Simulation summary

crystal & space group & system & functional & result \\
\hline
Au$_{5}$Cu(010) surface & #38 & 5.7 Å film & GGA-PBEsol & density of states within about 0.2 eV of the Fermi level 0.291 states/eV per atom \\
Rb$_{2}$AgNbS$_{4}$ & #70 & - & HSE & theoretical band gap 3.14 eV \\